Simulation summary

Formula	Space group	System	Functional	Remark	Result
tantalum mononitride	P-62m	interstitial Li diffusion	optB86b-vdW on r²SCAN geometries	not checked against measurements; may not be converged with the cell's size	solution energy at the highest saddle point, relative to bulk Li 5.65 eV
Ta	P42/mnm	Ir migration by the interstitial mechanism	r2SCAN	not checked against measurements	solution energy at the highest saddle point, relative to bulk Ir 2.47 eV
hafnium diboride	P6/mmm	interstitial Zn diffusion	optB86b-vdW on r²SCAN geometries	not checked against measurements; may not be converged with the cell's size; a lower path may be missing	solution energy at the highest saddle point, relative to bulk Zn 11.73 eV